Calculated properties

rev-vdW-DF2 predicts that the elementary step *WO((CH3)3CN) → *WO + *(CH3)3CN on the (110) surface of tungsten (remark: an earlier saddle may be higher) has a W-C distance in the transition state (breaking bond) of 2.83 Å, a magnitude of the transition state's imaginary frequency (rigid slab) of 35 cm-1, a net Bader charge on the adsorbate in the transition state of -1.43 e and a zero-point correction to the forward barrier of -0.02 eV.
CCSD(T) with measured sublimation enthalpies and rev-vdW-DF2's formation energy of the solid predicts that the reaction 3 IrCp(CO)2(g) + 5 SiH4(g) → Ir3Si5(s) + 3 CpH(g) + 6 CO(g) + 17/2 H2(g) has a reaction enthalpy at 298 K of -3.39 eV.
rev-vdW-DF2 gives the reaction RuO(CH3)F3* → RuOF3* + CH3* on Ru(0001) (remark: further bonds break past the saddle) a Ru-C distance in the transition state (breaking bond) of 2.46 Å, a magnitude of the transition state's imaginary frequency (rigid slab) of 229 cm-1, a net Bader charge on the adsorbate in the transition state of -1.65 e and a zero-point correction to the forward barrier of -0.04 eV.
HSE06 gives an N dangling bond (backed by two Si) near the interface of Si3N4 on the polar faces of GaN (5.2 Å into the amorphous Si3N4 from interface 1, the Ga face, (0001), of GaN against Si3N4, total charge 0, reaction: N• + H2 → N-H + H) (remark: one path at one site in one model; not checked against measurements) a forward barrier of 0.63 eV, a reverse barrier of 0.84 eV and a reaction energy (final less initial state) of -0.21 eV.
HSE06 gives O vacancy with 2 added H atoms near the amorphous HfO2/amorphous SiO2 interface (depth in a-HfO2 = 0.3 Å, relative to interface 1) (remark: one site in one model) a net spin moment (charge state -2) of 0.00 μB.
r²SCAN+rVV10 gives Be-doped rock-salt MgO (2 Be replacing Mg in 16 formula units) (one special quasirandom structure, (111) film biaxially strained by -2%, space group P1, pseudocubic a ≤ b ≤ c) (remark: not checked against measurements; includes local shifts around the defects) a mean polar displacement of Mg along a of 0.024 Å, a mean polar displacement of Mg along b of 0.024 Å, a mean polar displacement of Mg along c of 0.008 Å and an ionic polarization from formal charges of 17.8 μC/cm².
HSE06 on r²SCAN geometries predicts that an In atom (bonded to 5 O at 2.05 to 2.17 Å) in amorphous indium gallium zinc oxide with an atomic ratio of In:Ga:Zn = 2:1:1 (pristine structure from quench run 1) (remark: such values missed their lab check, which had only other elements; a learned potential made the glass) has a quadrupole coupling C_Q of ¹¹⁵In of 265 MHz.
RPBE predicts that Li2PdGa [F-43m] has a lattice constant a of 6.176 Å.
RPBE on rescaled rev-vdW-DF2 geometries gives the S adatom on the mixed Al/Ni-terminated NiAl(110) surface (most favorable site, 1.4 S atoms nm⁻²) (remark: the same calculation in rev-vdW-DF2 missed its lab check on pure metals) an adsorption energy (S taken from gaseous H2S minus H2, negative if exothermic) of -1.25 eV.
transition-state theory on HSE06-D3(BJ)//r²SCAN+rVV10 gives the reaction MoCl4* + H2 → MoHCl3* + HCl on Si(100)-(2×1), with one H on each dimer atom, carrying the product of Si-H* + MoCl5 → Si-MoCl4* + HCl (at a gas pressure of 10 Pa, in a 1.18 nm² simulation cell) (remark: not checked against measurements) a Arrhenius activation energy of the reaction from the adsorbed state (250 °C) of 0.69 eV, a log10 of the rate constant of the reaction from the adsorbed state in s⁻¹ (250 °C) of 2.5, a log10 of the reverse rate constant in s⁻¹ (250 °C) of 9.9, a Arrhenius activation energy of desorption of the gaseous product (250 °C) of 0.14 eV, a log10 of the rate constant of desorption of the gaseous product in s⁻¹ (250 °C) of 12.5 and a log10 of the reaction probability per collision (250 °C) of -9.6.
r2SCAN predicts that an O atom (bonded to 4 Ga; 2.21 Å from the defect) at an O vacancy holding two H (charge 0; as two H on metals; the missing O was bonded to 3 Ga; nearest metals Ga at 1.7 Å, Ga at 1.9 Å, Ga at 2.1 Å, Ga at 2.9 Å and Ga at 3.2 Å) in glassy Ga2O3 (remark: such values missed their lab check; a learned potential made the glass) has a quadrupole coupling C_Q of ¹⁷O of 3.79 MHz and a field-gradient asymmetry η of 0.09.
PBE0-D3(BJ) gives gaseous Fe(dmap)3 (dmap: 1-dimethylamino-2-propoxo) an energy of the quartet relative to the sextet of 61.6 kJ/mol.
PBEsol on HSE06 geometries gives the model's 43 O atoms bonded to three Hf in the amorphous HfO2 in a stack of HfO2 on In-terminated InP(001) (remark: atoms' shifts narrowly missed their lab check; one small model of the interface) a mean initial-state O 1s binding-energy shift (relative to the mean line inside the amorphous HfO2) of -0.07 eV, a lowest initial-state O 1s binding-energy shift (relative to the mean line inside the amorphous HfO2) of -0.46 eV and a highest initial-state O 1s binding-energy shift (relative to the mean line inside the amorphous HfO2) of 0.41 eV.
r²SCAN+rVV10 predicts that an individual cobalt atom adsorbed on the (110) surface of tantalum under an equibiaxial compressive strain of 1.5% (remark: this method missed its lab check on metal adatoms; functionals disagree on its spin) has an adsorption energy from the free atom (negative if bound) of -4.692 eV.
one-shot HSE06 on r²SCAN+rVV10 orbitals and geometries predicts that an isolated slab of 4 cation layers cleaved from bulk brookite TiO2 parallel to (111) (9.2 x 5.4 x 5.1 Å reference cell for hkl, uncovered surfaces) (remark: not checked against measurements; these methods wrongly put other TiO2 phases below rutile) has an energy relative to the bulk rutile (P42/mnm) phase of 207.2 meV per cation and an energy of the crystal that it was cut from relative to the bulk rutile (P42/mnm) phase of -42.7 meV per cation.
PBEsol on rescaled r²SCAN geometries predicts that N trapped at a vacancy of Ti in titanium trialuminide (TiAl3) [I4/mmm] (N coordinated by 4 Al and 1 Ti, vacancy formation energy included, N from NH3 releasing H2, removed Ti referenced to elemental Ti) (remark: not checked against measurements) has a solution energy (without zero-point energy) of 2.73 eV and a solution energy (with zero-point energy from r2SCAN) of 2.30 eV.